First-principles data

| compound | symmetry | case | method | ΔE_N* (HSE06+D4) [eV] |
|---|---|---|---|---|
| Zr4GaSi7 | Imm2 | (101) surface | the study of adsorption in HSE06+D4 (starting from r2SCAN's structures) | -1.29 |